## flake-C13 adsorbed on Ru(10-15), flake-C13: three fused rings of six bare carbon atoms, around one that they share
RPBE//rev-vdW-DF2 results
remark: the same calculation in rev-vdW-DF2 missed its lab check
ΔE$_{form}$ (ref. CH$_{4}$(g) and H$_{2}$(g)): 22.81 eV